PBEsol predicts that the (110) α-Sn surface (11.5 Å slab, dangling bonds saturated with H) has a VBM depth below vacuum of 4.4 eV.

PBE predicts that a N-on-O substitution (6-fold site) in Na3BiO4 (Cmmm) (with 25% nitrogen and -0.8% equibiaxial strain parallel to (001) in the ordered crystal's frame) has a net magnetic moment of the simulation cell (spin only) of 1 μ_B and a maximum spin magnetic moment on a single atom of 0.522 μ_B.

vdW-DF-C09 predicts that the (110) surface of Fe2CoNi (P4/mmm) (6.8 Å film) has a net magnetic moment μ of 1.8 μB/atom.

LDA gives a Cu-on-Ge substitution in GeSb2S2Te2 (R3m) (1/4 substitution) a substitution energy of 0.9 eV.

EAM (force field) gives Fe2PtPd (Pmmm) a softest optical mode frequency at q = 0 (negative if unstable) of 81.74 cm⁻¹.

PBE predicts that the neutral Cu vacancy in AlCu (P4/mmm) (simulation box of 32 atoms) has an electronic density of states near the Fermi level (within about 0.4 eV) of 0.313 states/eV per atom.

HSE06 predicts that the (110) PbSn4Te5 surface (I4/mmm) (t_film = 12.9 Å) has a computed band gap Eg of 1.0 eV.

WC gives the (110) rock-salt TiN surface (t_film = 4.5 Å) (remark: doubtful: it includes the strain energy of another functional's geometry) a surface energy σ of 3.1 J m-2.